Calculated properties

Calculations on Si-site La in 3C-CSi (charge -1, no free-carrier scattering, 1e20 defects/cm³) with PBEsol (partly with r2SCAN force constants) + T-matrix and Boltzmann transport (remark: the same calculation in r2SCAN missed its lab check on dopants that give free carriers; the defect's scattering is probably a little low; may not be converged in the phonon mesh; from a small supercell, whose images affect the defect strongly) yield a thermal conductivity (lattice part, 200 K) of 191 W m⁻¹ K⁻¹, a thermal conductivity (lattice part, 400 K) of 133 W m⁻¹ K⁻¹ and a thermal conductivity (lattice part, 600 K) of 101 W m⁻¹ K⁻¹.
With r2SCAN + T-matrix and Boltzmann transport, we obtain for In-site Na in zinc blende InP (space group #216) (charge -2, no free-carrier scattering, 1e20 defects/cm³) (remark: this method missed its lab check on dopants that give free carriers; the defect's scattering is probably a little low) a thermal conductivity (lattice part, 200 K) of 26.0 W m⁻¹ K⁻¹, a thermal conductivity (lattice part, 400 K) of 15.5 W m⁻¹ K⁻¹ and a thermal conductivity (lattice part, 600 K) of 11.2 W m⁻¹ K⁻¹.
With PBEsol (partly with r2SCAN force constants) + T-matrix and Boltzmann transport, we obtain for an O interstitial in β-N₄Si₃ (space group #176) (neutral, 1e20 defects/cm³, averaged over directions) (remark: the same calculation in r2SCAN missed its lab check; this method makes the pure crystal's conductivity far too high) a thermal conductivity (lattice part, 200 K) of 167 W m⁻¹ K⁻¹, a thermal conductivity (lattice part, 400 K) of 80.3 W m⁻¹ K⁻¹ and a thermal conductivity (lattice part, 600 K) of 53.1 W m⁻¹ K⁻¹.
Calculations on Sb-site Te in zinc blende GaSb (charge +1, no free-carrier scattering, 1e20 defects/cm³) with r2SCAN + T-matrix and Boltzmann transport (remark: this method missed its lab check on dopants that give free carriers; the defect's scattering is probably a little low) yield a thermal conductivity (lattice part, 200 K) of 49.6 W m⁻¹ K⁻¹, a thermal conductivity (lattice part, 400 K) of 23.4 W m⁻¹ K⁻¹ and a thermal conductivity (lattice part, 600 K) of 14.5 W m⁻¹ K⁻¹.
Calculations on Se on N's site in wurtzite AlN (space group P63mc) (charge -1, no free-carrier scattering, 1e20 defects/cm³, averaged over directions) with HSE06 (partly with r2SCAN force constants) + T-matrix and Boltzmann transport (remark: the same calculation in r2SCAN missed its lab check on dopants that give free carriers; the defect's scattering is probably a little low) yield a thermal conductivity (lattice part, 200 K) of 164 W m⁻¹ K⁻¹, a thermal conductivity (lattice part, 400 K) of 91.9 W m⁻¹ K⁻¹ and a thermal conductivity (lattice part, 600 K) of 68.0 W m⁻¹ K⁻¹.
Calculations on substitutional Pt in diamond (C) (charge -1, 3 unpaired electrons, no free-carrier scattering, 1e20 defects/cm³) with PBEsol (partly with r2SCAN force constants) + T-matrix and Boltzmann transport (remark: the same calculation in r2SCAN missed its lab check on dopants that give free carriers; leaves out scattering by the defect's spin or reorientation; from a small supercell, whose images affect the defect strongly) yield a thermal conductivity (lattice part, 200 K) of 485 W m⁻¹ K⁻¹, a thermal conductivity (lattice part, 400 K) of 434 W m⁻¹ K⁻¹ and a thermal conductivity (lattice part, 600 K) of 392 W m⁻¹ K⁻¹.
Calculations on O-site N in rutile O₂Sn (space group #136) (charge -1, no free-carrier scattering, 1e20 defects/cm³, averaged over directions) with r2SCAN + T-matrix and Boltzmann transport (remark: this method missed its lab check on dopants that give free carriers; the defect's scattering is probably a little low) yield a thermal conductivity (lattice part, 200 K) of 73.2 W m⁻¹ K⁻¹, a thermal conductivity (lattice part, 400 K) of 31.8 W m⁻¹ K⁻¹ and a thermal conductivity (lattice part, 600 K) of 20.2 W m⁻¹ K⁻¹.
With r2SCAN + T-matrix and Boltzmann transport, we obtain for Zn-site Be in GaInO₄Zn (space group #160) (ordered model, neutral, 1e20 defects/cm³, averaged over directions) (remark: this method missed its lab check; the real, disordered material conducts heat much less well) a thermal conductivity (lattice part, 200 K) of 37.2 W m⁻¹ K⁻¹, a thermal conductivity (lattice part, 400 K) of 15.9 W m⁻¹ K⁻¹ and a thermal conductivity (lattice part, 600 K) of 10.3 W m⁻¹ K⁻¹.